Calculated properties

When AgPdAs2O7 (#5) is calculated with r2SCAN, the valence-band separation Ev1 − Ev2 within the VBM spin channel is 0.14 eV.